RPBE//rev-vdW-DF2 run on *CH3NCH2 + *O → *CH3NCH + *OH on Mo(111) (remark: not checked against measurements) finished: energy change of the surface reaction, each species adsorbed on its own = 0.43 eV
rev-vdW-DF2 run on gaseous Zr(C13H19)(C7H7) (C13H19 has SMILES C=C(C)[CH-]C1=CCC2CC1C2(C)C, C7H7 has SMILES C1=CC=C[CH-]C=C1), from the crystal with space group P212121, 4 formula units per primitive cell finished: dipole moment = 2.62 D, average Zr–C bond length = 2.434 Å
transition-state theory on optB88-vdW//r²SCAN+rVV10 run on bare (0001) face of ruthenium, RuO4 adsorbed on a full inhibitor layer of ethanol (bound by EtOH → C2H5O* + ½ H2; 5.7 per nm²), less one molecule per cell,, 1.57 nm² periodic slab, gas held at 10 Pa (remark: not checked against measurements; the adsorbed precursor is ionized, so this holds only at about one per cell; with estimated vibrations) finished: log10 of the equilibrium fractional coverage by the intact molecule at 250 °C, ignoring reactions = -1.4
HSE06 on r²SCAN geometries run on amorphous mixed oxide of indium, gallium and zinc in the atomic proportions 4:2:3, O atom (bonded to 2 In and 1 Zn; 2.90 Å from the defect) at an O vacancy holding two H (charge +2; as one H on metal and a hydroxyl; the missing O was bonded to 1 In, 1 Ga and 2 Zn; nearest metals Ga at 1.8 Å, Zn at 2.1 Å, In at 2.5 Å, Zn at 2.9 Å and Zn at 3.5 Å) (remark: such values missed their lab check; a learned potential made the glass) finished: ¹⁷O NMR quadrupolar coupling parameter C_Q = 4.58 MHz
HSE06-D3(BJ)//r²SCAN+rVV10 with a ωB97M-V cluster correction run on fluorine-passivated Si(100)-2×1 surface with one fluorine atom on each dimer atom, etch step (*Si)2(*SiF)SiF + HF(g) → (*Si)2SiF2 + *SiHF (HF breaking the Si-Si dimer bond; biaxially strained by +2%), supercell cross-section 1.23 nm² (remark: r2SCAN+rVV10 missed its lab check on barriers) finished: activation barrier relative to the adsorbed reactants = 1.51 eV, transition state energy ETS referenced to the free reactants = 1.25 eV, activation energy of the reverse reaction = 2.98 eV, overall activation energy (maximum energy increase from any state to any subsequent state) = 1.51 eV
ωB97X-D3(BJ) run on the gas-phase reaction Hf(CH3O)3Cp + Si(OH)(CH3)(OSiH3)2 → Hf(OSi(CH3)(OSiH3)2)(CH3O)2Cp + CH3OH, second reactant: a molecular model of a silanol beside a methyl; surface modeled: a low-k organosilicate finished: singlet TS entropy relative to isolated reactants (T = 298 K, p = 1 bar) = -267.5 J/(mol K), zero-point energy of the singlet transition state relative to the separated reactants = 2.9 kJ/mol
B3LYP-D4/C-PCM run on second intermediate in the aqueous cleavage of the Si-N bond of Si(NH2)3-N(SiH3)2 (a cluster model of silicon nitride) by water, 3 further explicit waters, in pure water, associative path; at this point: adduct finished: Si(central)–N(leaving) bond length = 2.019 Å, new-bond length d(Si–O) = 1.670 Å, angle between the newly formed bond and the leaving-group bond = 91 degrees
r2SCAN run on coincidence interface of Si-terminated NiSi2(111) with Si-terminated 3C-SiC(111), lattices matched 9:13 by surface cells, in-plane rotation 13.9°, SiC lattice strained to fit by 2.9% and 2.9% (remark: an idealized interface) finished: closest Ni-C contact distance between the two sides of the interface = 3.58 Å, closest Ni-Si contact distance between the two sides of the interface = 2.62 Å, closest Si-C contact distance between the two sides of the interface = 3.05 Å, shortest Si-Si distance across the interface = 2.33 Å
r2SCAN run on amorphous In-Zn oxide (In:Zn = 1:2), In atom (neighbours O at 2.10, 2.10, 2.10 and 2.26 Å; nearest metal Zn at 2.89 Å; 1.81 Å from the defect) with the most spin in its sphere at an O vacancy (charge +1; the missing O was bonded to 1 In and 3 Zn; nearest metals Zn at 1.7 Å, In at 1.8 Å, Zn at 2.2 Å, Zn at 2.7 Å and In at 3.2 Å) (remark: not checked against measurements; a learned potential made the glass; it may ionize in a larger cell; this method's Ga and In couplings were 30 to 70% too small in two measured radicals; the isotropic part lacks core polarization; this form is never the stable one in HSE06) finished: ¹¹⁵In hyperfine tensor average (Axx + Ayy + Azz)/3 = 1826 MHz, smallest-magnitude principal value of the ¹¹⁵In hyperfine tensor = 1781 MHz, ¹¹⁵In hyperfine interaction along the principal axis of second-strongest coupling = 1781 MHz, principal value of A(¹¹⁵In) with the largest magnitude = 1916 MHz
r2SCAN run on InGaZnO4 with an amorphous structure, H atom (of a hydroxyl; nearest O at 0.977 and 2.22 Å; its O has In at 2.23 Å (which has 5 O), In at 2.31 Å (6 O), In at 2.34 Å (3 O)) at interstitial H (charge -1; as a hydroxyl; nearest metals In at 2.5 Å, In at 2.5 Å, In at 2.6 Å, Zn at 2.9 Å and Ga at 3.1 Å) (remark: such values missed their lab check, which had only other elements; a learned potential made the glass; metals trap two of the electrons, and in HSE06 such forms are almost never as stable as charge +1; includes a lasting rearrangement of the glass) finished: ²H quadrupole coupling constant C_Q = 0.265 MHz, electric-field-gradient (EFG) asymmetry η = 0.01
a collision-limit estimate on CCSD(T)//PBE0-D3(BJ) run on gas-phase reaction TiBr2 → TiBr + Br (remark: not checked against measurements) finished: upper-bound log10 k(p→∞) at 200 °C, with k in s⁻¹ = -32.1, upper-bound log10 k(p→∞) at 300 °C, with k in s⁻¹ = -23.6, upper-bound log10 k(p→∞) at 400 °C, with k in s⁻¹ = -17.7
ωB97M-V//ωB97X-D3(BJ) run on gas-phase association complex of HfI4 and cyclo-(OSiH2OSiH2OSiH2OSiH2) preceding formation of Hf(OSiH2OSiH2OSiH2OSiH2I)I3, singlet; second reactant: a molecular model of a siloxane ring of four Si; surface modeled: silica (remark: not checked against measurements) finished: enthalpy minus the summed enthalpies of the isolated reactants, all at 298 K = -40.3 kJ/mol